{"compound": "SrZn2", "space_group": "P63/mmc", "system": "Cd substituting for Zn (6-fold site), 1 in 24", "method": "GGA-PBEsol", "energy of substitution [eV]": -0.1}
{"compound": "In7PAs6", "space_group": "P1", "system": "Sb_As (site 2 of 6), 1 in every 12 substituted", "method": "MACE-MPA-0+D3(BJ) (machine-learned potential)", "energy of substitution [eV]": 0.4}
{"compound": "Pd2AuSnSb", "space_group": "P3m1", "system": "Ga_Sn, 1 in every 6 substituted", "method": "PET-OMat-S (machine-learned potential)", "energy of substitution [eV]": -0.2}
{"compound": "NiAs-type AlP", "space_group": "P63/mmc", "system": "Sn substituting for Al, 1 in 36", "method": "optB88-vdW", "remark": "doubtful: it includes the strain energy of another functional's geometry", "energy of substitution [eV]": 1.6}
{"compound": "Cu3Au-type Ni3Sn", "system": "Ca_Sn, 1 in every 8 substituted", "method": "PET-OMAD-S (machine-learned potential)", "energy of substitution [eV]": 1.6}
{"compound": "La2NiAl4Ge2", "space_group": "I4/mmm", "system": "Y_La, 1 in every 8 substituted", "method": "PET-OMAD-S (machine-learned potential)", "energy of substitution [eV]": 0.1}
{"compound": "Ta2FeB2", "space_group": "P4/mbm", "system": "P_B, 1 in every 12 substituted", "method": "r²SCAN", "energy of substitution [eV]": 0.5}
{"compound": "MnRu2Sb", "space_group": "Fm-3m", "system": "Cr substituting for Mn, 1 in 8", "method": "vdW-DF-cx", "remark": "doubtful: it includes the strain energy of another functional's geometry", "energy of substitution [eV]": 0.3}
{"compound": "MoOCl3", "space_group": "C2", "system": "P_O, 1 in every 6 substituted", "method": "r²SCAN", "remark": "doubtful: it includes the strain energy of another functional's geometry", "energy of substitution [eV]": 4.3}
{"compound": "Pd3In7", "space_group": "Im-3m", "system": "Na_In (7-fold site), 1 in every 28 substituted", "method": "r²SCAN", "energy of substitution [eV]": 0.6}
{"compound": "CaGa4O7", "space_group": "C2/c", "system": "C substituting for Ga (site 2 of 2), 1 in 8", "method": "r²SCAN+D3(BJ)", "energy of substitution [eV]": 4.7}
{"compound": "LaCoC", "space_group": "P42/mmc", "system": "Gd substituting for La, 1 in 8", "method": "MACE-MPA-0 (machine-learned potential)", "energy of substitution [eV]": -0.3}
{"compound": "CV2", "space_group": "P-3m1", "system": "Cd_V, 1 in every 18 substituted", "method": "HSE06", "energy of substitution [eV]": 4.0}
{"compound": "MgCd3S3Se", "space_group": "P1", "system": "Cu_Cd (next to 3 S and 1 Se), 1 in every 12 substituted", "method": "GGA-PBEsol", "energy of substitution [eV]": 1.5}
{"compound": "Sn2GeS2Se4", "space_group": "P3m1", "system": "Bi_Sn (next to 3 S and 3 Se), 1 in every 8 substituted", "method": "LDA", "remark": "doubtful: it relaxed to a cell whose proportions differ from the given one's by over 8%", "energy of substitution [eV]": 1.0}
{"compound": "Ti4Zn", "space_group": "I4/mmm", "system": "Ta_Ti (next to 12 Ti), 1 in every 20 substituted", "method": "HSE06", "energy of substitution [eV]": 0.1}
{"compound": "MnBiVO5", "space_group": "P1", "system": "Cr substituting for Mn, 1 in 4", "method": "r²SCAN", "remark": "doubtful: the cell isn't fully relaxed", "energy of substitution [eV]": 0.3}
{"compound": "Mg2Cd3STe4", "space_group": "Cm", "system": "Au substituting for Mg, 1 in 6", "method": "r²SCAN", "energy of substitution [eV]": 3.1}
{"compound": "rhombohedral Al4C3", "space_group": "R-3m", "system": "Li_Al (site 2 of 2), 1 in every 16 substituted", "method": "PET-OMat-S (machine-learned potential)", "energy of substitution [eV]": 1.8}
{"compound": "CuCo2Ge2", "space_group": "P2/c", "system": "In_Ge (9-fold site), 1 in every 12 substituted", "method": "r²SCAN+rVV10", "remark": "doubtful: it includes the strain energy of another functional's geometry", "energy of substitution [eV]": 0.6}
{"compound": "Cd3Se2Te", "space_group": "Imm2", "system": "P_Se, 1 in every 10 substituted", "method": "GGA-PBEsol", "energy of substitution [eV]": 1.9}
{"compound": "TiCr2", "space_group": "Fd-3m", "system": "Co substituting for Ti, 1 in 8", "method": "GGA-PBEsol", "energy of substitution [eV]": 1.7}
{"compound": "BaIrIn2", "space_group": "R3m", "system": "Zn_In (site 2 of 2), 1 in every 16 substituted", "method": "PET-OMAD-S (machine-learned potential)", "energy of substitution [eV]": 0.3}
{"compound": "MgZr6Al", "space_group": "P4/mmm", "system": "Ga_Al, 1 in every 4 substituted", "method": "OFR2", "remark": "doubtful: it includes the strain energy of another functional's geometry", "energy of substitution [eV]": -0.1}
{"compound": "LuCo3B2", "space_group": "P6/mmm", "system": "Sc_Lu, 1 in every 6 substituted", "method": "r²SCAN+SOC", "energy of substitution [eV]": -0.1}
{"compound": "TiTa2Fe3", "space_group": "P4/mmm", "system": "Ru substituting for Fe (14-fold site), 1 in 12", "method": "MACE-MPA-0 (machine-learned potential)", "energy of substitution [eV]": -0.5}
{"compound": "TiNi4P2", "space_group": "P42/mnm", "system": "Te_P, 1 in every 8 substituted", "method": "HSE06", "energy of substitution [eV]": 2.2}
{"compound": "B20 RuGe", "space_group": "P213", "system": "Ir_Ru, 1 in every 16 substituted", "method": "AM05", "remark": "doubtful: it includes the strain energy of another functional's geometry", "energy of substitution [eV]": 0.3}
{"compound": "Y5TiN6", "space_group": "C2/m", "system": "O substituting for N (site 1 of 2), 1 in 18", "method": "r²SCAN+D3(BJ)", "remark": "doubtful: it includes the strain energy of another functional's geometry", "energy of substitution [eV]": -2.8}
{"compound": "PdIn", "space_group": "Pm-3m", "system": "W_In, 1 in every 16 substituted", "method": "HSE06", "energy of substitution [eV]": 3.8}
{"compound": "HfPt2S3Se3", "space_group": "P3m1", "system": "Br substituting for S (site 1 of 3), 1 in 12", "method": "r²SCAN+rVV10", "remark": "doubtful: the cell isn't fully relaxed", "energy of substitution [eV]": 0.9}
{"compound": "Hf2Zn2Ga", "space_group": "P4/mbm", "system": "Hg substituting for Ga, 1 in 6", "method": "AM05", "remark": "doubtful: it includes the strain energy of another functional's geometry", "energy of substitution [eV]": 0.0}